First-principles data

PBEsol gives Nb8CuNi3 (C2/m) an elastic Debye temperature of 375.8 K.